First-principles data

[HSE06] Ga vacancy near the interface of Al2O3 on GaN(0001), in GaN, 3.4 Å from interface 1 (GaN (0001), Ga face, against Al2O3), 4 N neighbours (remark: one site in one model; shallow levels aren't counted; the defect moves or rebonds away from this site; includes a wider rearrangement of the stack): preferred charge state in the p-type limit (Fermi level at the GaN VBM) = 4 e, charge state with the lowest formation energy for EF at the CBM of GaN = -3 e